{"compound": "individual Ni atom on the (110) surface of Cu", "method": "transition-state theory on r2SCAN+rVV10", "remark": "this method missed its lab check on barriers; the prefactor is assumed, and may be tenfold off", "kex per path, adatom ↔ surface atom (T = 25 °C) [s⁻¹]": 4.2e+06, "kex per path, adatom ↔ surface atom (T = 100 °C) [s⁻¹]": 6.2e+07, "kex per path, adatom ↔ surface atom (T = 250 °C) [s⁻¹]": 1.3e+09, "kex per path, adatom ↔ surface atom (T = 400 °C) [s⁻¹]": 7.3e+09}
{"compound": "individual Si atom on the (0001) surface of Ti", "method": "transition-state theory on RPBE with PBEsol's prefactor", "remark": "the same calculation in r2SCAN+rVV10 missed its lab check on barriers; the prefactor is assumed, and may be tenfold off", "kex per path, adatom ↔ surface atom (T = 25 °C) [s⁻¹]": 0.0013, "kex per path, adatom ↔ surface atom (T = 100 °C) [s⁻¹]": 1.8, "kex per path, adatom ↔ surface atom (T = 250 °C) [s⁻¹]": 7100, "kex per path, adatom ↔ surface atom (T = 400 °C) [s⁻¹]": 700000}
{"compound": "individual Hf atom on the (100) surface of Rh", "method": "transition-state theory on RPBE with r2SCAN+rVV10's prefactor", "remark": "the same calculation in r2SCAN+rVV10 missed its lab check on barriers; the prefactor is assumed, and may be tenfold off", "kex per path, adatom ↔ surface atom (T = 25 °C) [s⁻¹]": 6.5e-10, "kex per path, adatom ↔ surface atom (T = 100 °C) [s⁻¹]": 1.3e-05, "kex per path, adatom ↔ surface atom (T = 250 °C) [s⁻¹]": 1.1, "kex per path, adatom ↔ surface atom (T = 400 °C) [s⁻¹]": 560}
{"compound": "individual Ge atom on the (100) surface of Fe", "method": "transition-state theory on r2SCAN+rVV10 with RPBE's prefactor", "remark": "this method missed its lab check on barriers; the prefactor is assumed, and may be tenfold off", "kex per path, adatom ↔ surface atom (T = 25 °C) [s⁻¹]": 1.2e-08, "kex per path, adatom ↔ surface atom (T = 100 °C) [s⁻¹]": 0.00016, "kex per path, adatom ↔ surface atom (T = 250 °C) [s⁻¹]": 7.6, "kex per path, adatom ↔ surface atom (T = 400 °C) [s⁻¹]": 3000}
{"compound": "a single Ti adatom on Au(111) under 1.5% of biaxial tension", "method": "transition-state theory on r2SCAN+rVV10", "remark": "not checked against measurements; the prefactor is assumed, and may be tenfold off", "kex per path, adatom ↔ surface atom (T = 25 °C) [s⁻¹]": 1.6e+08, "kex per path, adatom ↔ surface atom (T = 100 °C) [s⁻¹]": 1.2e+09, "kex per path, adatom ↔ surface atom (T = 250 °C) [s⁻¹]": 1.2e+10, "kex per path, adatom ↔ surface atom (T = 400 °C) [s⁻¹]": 4.2e+10}
{"compound": "a single Co adatom on Mo(211)", "method": "transition-state theory on r2SCAN+rVV10", "remark": "this method missed its lab check on barriers; functionals disagree on its spin; the slab's magnetism may be an artefact; the prefactor is assumed, and may be tenfold off", "kex per path, adatom ↔ surface atom (T = 25 °C) [s⁻¹]": 2.7e-15, "kex per path, adatom ↔ surface atom (T = 100 °C) [s⁻¹]": 6.8e-10, "kex per path, adatom ↔ surface atom (T = 250 °C) [s⁻¹]": 0.0010, "kex per path, adatom ↔ surface atom (T = 400 °C) [s⁻¹]": 2.7}
{"compound": "Mo monomer on a monolayer of Ru strained pseudomorphically to Pt(111)", "method": "transition-state theory on r2SCAN+rVV10 with PBEsol's prefactor", "remark": "not checked against measurements; the program warned about an electronic state; the slab's magnetism may be an artefact; the added element's arrangement is assumed; the prefactor is assumed, and may be tenfold off", "kex per path, adatom ↔ surface atom (T = 25 °C) [s⁻¹]": 0.63, "kex per path, adatom ↔ surface atom (T = 100 °C) [s⁻¹]": 220, "kex per path, adatom ↔ surface atom (T = 250 °C) [s⁻¹]": 170000, "kex per path, adatom ↔ surface atom (T = 400 °C) [s⁻¹]": 6.6e+06}
{"compound": "a single Cu adatom on Al(111) with Bi in a quarter of its top layer", "method": "transition-state theory on r2SCAN+rVV10", "remark": "not checked against measurements; the adatom is metastable, as it's lower once it enters or rearranges the surface; the adatom is partly embedded, or the surface buckles under it; the added element's arrangement is assumed; the prefactor is assumed, and may be tenfold off", "kex per path, adatom ↔ surface atom (T = 25 °C) [s⁻¹]": 2e+11}
{"compound": "individual Cu atom on the (110) surface of Ag", "method": "transition-state theory on r2SCAN+rVV10", "remark": "this method missed its lab check on barriers; the prefactor is assumed, and may be tenfold off", "kex per path, adatom ↔ surface atom (T = 25 °C) [s⁻¹]": 3.1e+07, "kex per path, adatom ↔ surface atom (T = 100 °C) [s⁻¹]": 3e+08, "kex per path, adatom ↔ surface atom (T = 250 °C) [s⁻¹]": 3.8e+09, "kex per path, adatom ↔ surface atom (T = 400 °C) [s⁻¹]": 1.6e+10}
{"compound": "individual Re atom on the (100) surface of W", "method": "transition-state theory on PBEsol with r2SCAN+rVV10's prefactor", "remark": "the same calculation in r2SCAN+rVV10 missed its lab check on barriers; the prefactor is assumed, and may be tenfold off", "kex per path, adatom ↔ surface atom (T = 25 °C) [s⁻¹]": 3e-19, "kex per path, adatom ↔ surface atom (T = 100 °C) [s⁻¹]": 5.1e-13, "kex per path, adatom ↔ surface atom (T = 250 °C) [s⁻¹]": 6.5e-06, "kex per path, adatom ↔ surface atom (T = 400 °C) [s⁻¹]": 0.056}